Compound; Space group; Theory; Atomic volume [Å³/atom]
Ca3Cu4Si4; Immm; r²SCAN; 17.2